substitutional O atom in the top layer of Rh(100), O relaxes off the site | r2SCAN+rVV10 on rescaled rev-vdW-DF2 geometries (remark: the same calculation in rev-vdW-DF2 missed its lab check on pure metals) | substitution energy ΔE_sub (O reservoir: H₂O gas minus H₂, Rh reservoir: solid Rh): 0.70 eV | segregation energy relative to the equivalent site 3.7 Å below the surface (negative if this site is favored): -3.08 eV